DFT results

compound  symmetry  theory  result
NaLi2NiBe2Ga4As4  R-3m, #166  DFT (PBEsol)  density ρ 4.83 g/cc; energy relative to competing phases 55 meV/atom; electronic density of states at the Fermi level N(EF) 0.06 per eV per atom
CuAlSi2As4  Pc, #7  r2SCAN meta-GGA  density ρ 4.40 g/cc; energy relative to competing phases 6 meV/atom; cohesive energy 3.77 eV per atom